- ScNi2Cu4 [I4/mmm], (101)-oriented surface, t_film = 11.2 Å: DFT (PBEsol) DOS within ~0.2 eV of EF 0.637 states/eV per atom
- Y2Pt4Ge3Si [P-4m2]: r²SCAN+rVV10 DOS within ~0.4 eV of EF 0.445 states/eV per atom
- ordered W0.5Mo0.5S2 [Cmm2], 2D sheet, 2 layers thick: optB88-vdW ionization energy 5.61 eV
- AlSn4 [Ccce]: DFT (PBEsol) lattice constant a 6.338 angstrom, lattice constant b 12.18 angstrom, unit-cell edge length c 6.613 angstrom, density 6.530 g/cm³, mean nearest-neighbor separation 2.912 angstrom, minimum atomic pair distance r_min 2.912 angstrom